Crystal  Symmetry  System  Functional  Remark  Result
cubic Rh  Fm3̄m  randomly distributed substitutional V on Rh sites, concentration of 12.0 per 100 host sites  r2SCAN on PBEsol geometries  -  density of states at the Fermi level 1.0 states/(eV atom)
Pt2Al3  P-3m1  free-standing 0.49 nm diameter [2-1-10] nanowire, 5 atoms per repeat, as Al3Pt2  PBEsol on rescaled r2SCAN geometries  partly reconstructed from the ideal cut  density of states at the Fermi level 0.340 states/(eV atom)
tetragonal intermetallic CuAl₂  I4/mcm  randomly distributed substitutional Ga on Al sites, c = 6.2/100 per lattice site, or 9% relative to Al sites only  PBEsol  -  density of states at the Fermi level 0.33 states/(eV atom)
Pd2Al3  P-3m1  free-standing 0.63 nm diameter [0001] nanowire, 10 atoms per repeat, as Al6Pd4  RPBE on rescaled r2SCAN geometries  -  density of states at the Fermi level (broadened, with the Fermi level inside its gap) 0.0070 states/(eV atom)
tetragonal intermetallic Al₃Hf  I4/mmm  free-standing [100] NW (diameter 1.05 nm), tI8 D0₂₂ lattice, 20 atoms per period along the axis, as Al₁₅Hf₅  r2SCAN  partly reconstructed from the ideal cut  density of states at the Fermi level 0.545 states/(eV atom)
cubic Al  Fm3̄m  randomly distributed substitutional W on Al sites, concentration of 12.0 per 100 host sites  r2SCAN on PBEsol geometries  -  density of states at the Fermi level 0.40 states/(eV atom)
cubic W  Im3̄m  randomly distributed substitutional Ru on W sites, concentration of 6.0 per 100 host sites  r2SCAN on PBEsol geometries  -  density of states at the Fermi level 0.58 states/(eV atom)